Computed values

Formula & Symmetry & Functional & Result \\
\hline
K2Ag2SiS4 & Fddd & r2SCAN & Bader partial charge averaged over K sites 0.84 e; Bader partial charge averaged over Ag sites 0.35 e; Bader partial charge averaged over Si sites 2.65 e; Bader partial charge averaged over S sites -1.25 e \\
Bi1 In2 Sn4 & Cmmm & r2SCAN & Bader partial charge averaged over In sites 0.09 e; Bader partial charge averaged over Sn sites -0.03 e; Bader partial charge averaged over Bi sites -0.07 e \\
UFeGeN & P4/nmm & r2SCAN & Bader partial charge averaged over U sites 2.09 e; Bader partial charge averaged over Fe sites 0.22 e; Bader partial charge averaged over Ge sites -0.84 e; Bader partial charge averaged over N sites -1.47 e \\
Ag2SnTeSe2 & Cmc21 & r2SCAN+rVV10 & Bader partial charge averaged over Ag sites 0.29 e; Bader partial charge averaged over Sn sites 1.06 e; Bader partial charge averaged over Te sites -0.38 e; Bader partial charge averaged over Se sites -0.63 e \\
Al6 Ga12 Mg1 & R$\bar{3}$ & r2SCAN & Bader partial charge averaged over Mg sites 1.56 e; Bader partial charge averaged over Ga sites -0.41 e; Bader partial charge averaged over Al sites 0.55 e \\
Cs3 Eu1 O6 Sb2 & P$\bar{3}$m1 & r2SCAN & Bader partial charge averaged over Cs sites 0.82 e; Bader partial charge averaged over Eu sites 2.12 e; Bader partial charge averaged over Sb sites 1.71 e; Bader partial charge averaged over O sites -1.33 e \\
Al2 Cu2 Y1 & I4/mmm & r2SCAN & Bader partial charge averaged over Y sites 1.72 e; Bader partial charge averaged over Cu sites -2.00 e; Bader partial charge averaged over Al sites 1.14 e \\
Ca1 Cl6 K2 Pb1 & P2$_{1}$/c & r2SCAN+rVV10 & Bader partial charge averaged over K sites 0.87 e; Bader partial charge averaged over Ca sites 1.59 e; Bader partial charge averaged over Pb sites 1.34 e; Bader partial charge averaged over Cl sites -0.78 e \\
Fe$_{4}$(C$_{2}$O$_{4}$)(PO$_{4}$)$_{2}$·2H$_{2}$O & P2$_{1}$/c & r2SCAN+U+rVV10 & Bader partial charge averaged over Fe sites 1.53 e; Bader partial charge averaged over H sites 0.65 e; Bader partial charge averaged over C sites 1.76 e; Bader partial charge averaged over P sites 3.87 e; Bader partial charge averaged over O sites -1.42 e \\
Ga7 Sn1 & Fm$\bar{3}$m & r2SCAN & Bader partial charge averaged over Ga sites 0.00 e; Bader partial charge averaged over Sn sites 0.03 e \\
Ag1 Au1 La2 Si2 & P$\bar{6}$m2 & r2SCAN & Bader partial charge averaged over La sites 1.63 e; Bader partial charge averaged over Ag sites -0.69 e; Bader partial charge averaged over Au sites -1.23 e; Bader partial charge averaged over Si sites -0.67 e \\
B4 Cu1 O10 Y2 & P2$_{1}$/c & r2SCAN+U & Bader partial charge averaged over Y sites 2.29 e; Bader partial charge averaged over Cu sites 1.23 e; Bader partial charge averaged over B sites 2.43 e; Bader partial charge averaged over O sites -1.55 e \\
Br6 Na2 Rb1 Sc1 & R3 & r2SCAN+rVV10 & Bader partial charge averaged over Rb sites 0.85 e; Bader partial charge averaged over Na sites 0.88 e; Bader partial charge averaged over Sc sites 1.95 e; Bader partial charge averaged over Br sites -0.76 e \\
Co3 Ge2 Sc1 & P6/mmm & r2SCAN & Bader partial charge averaged over Sc sites 1.64 e; Bader partial charge averaged over Co sites -0.36 e; Bader partial charge averaged over Ge sites -0.28 e \\
Sb1 Sc1 Zr2 & Cmcm & r2SCAN & Bader partial charge averaged over Sc sites 1.44 e; Bader partial charge averaged over Zr sites 0.27 e; Bader partial charge averaged over Sb sites -1.98 e \\
Au8 Ca1 Mg2 & C2/m & r2SCAN & Bader partial charge averaged over Ca sites 1.41 e; Bader partial charge averaged over Mg sites 1.64 e; Bader partial charge averaged over Au sites -0.59 e \\